Computed values

Ba₆RhAg (space group R3̄, No. 148) was studied in r2SCAN, where its logarithmic volume derivative of the magnetic moment equals -0.21 and its bulk modulus equals 12.1 GPa.
Within r2SCAN, Ti₃Ge (space group Pmmn, No. 59) is found to have a logarithmic volume derivative of the magnetic moment of 9.16 and a bulk modulus of 123 GPa.
Ti₂MnSi₂ (space group P4/mbm, No. 127) was studied in r2SCAN, where its logarithmic volume derivative of the magnetic moment equals 1.58 and its bulk modulus equals 134 GPa.
FeTi₅N₆ (space group C2/m, No. 12) was studied in r2SCAN, where its logarithmic volume derivative of the magnetic moment equals 0.19 and its bulk modulus equals 284 GPa.
Within r2SCAN, Fe₄Co₄Ni₅ (space group I4/m, No. 87) is found to have a logarithmic volume derivative of the magnetic moment of 0.48 and a bulk modulus of 202 GPa.
Within r2SCAN, ZrNiPtZn (space group I4̄m2, No. 119) is found to have a logarithmic volume derivative of the magnetic moment of 8.66 and a bulk modulus of 164 GPa.
Within r²SCAN+rVV10, BaSrIr (space group P2₁/m, No. 11) is found to have a logarithmic volume derivative of the magnetic moment of -0.07 and a bulk modulus of 21.2 GPa.
Within r2SCAN, Y4Ga2S (space group C2/m) is found to have a logarithmic volume derivative of the magnetic moment of 0.31 and a bulk modulus of 67.1 GPa.